Simulation summary

compound  case  method  remark  result
reaction Ir(Cp)* + H* → Ir* + CpH* on Al/Ir-terminated IrAl(110)  -  optB88-vdW//rev-vdW-DF2  this method puts whole depositions too far uphill  reaction energy with each species adsorbed separately 0.89 eV
reaction CpH* → (Cp)* + H* on Si-terminated tetragonal MoSi2(112)  -  harmonic transition-state theory on r2SCAN+rVV10//rev-vdW-DF2  the same calculation in rev-vdW-DF2 missed its lab check on barriers  decadic logarithm of the forward rate coefficient in s⁻¹ at 200 °C 1.7; decadic logarithm of the forward rate coefficient in s⁻¹ at 300 °C 3.8; decadic logarithm of the forward rate coefficient in s⁻¹ at 400 °C 5.3; log10 of the fraction of gas-phase collisions with the surface that lead to reaction at 300 °C 0.0
H adatom on Ru(0001) precovered with 12.6 O atoms per nm²  1.59 nm² cell  optB88-vdW//rev-vdW-DF2  the same calculation in rev-vdW-DF2 missed its lab check on clean surfaces  energy of formation from H2(g) -0.05 eV
3C-SiC  point defect Ba_C  G0W0 from r2SCAN + r2SCAN relaxation energies  an unsure finite-size correction; not converged with the cell's size; not checked against measurements  (+4/+3) level relative to the valence band maximum 0.72 eV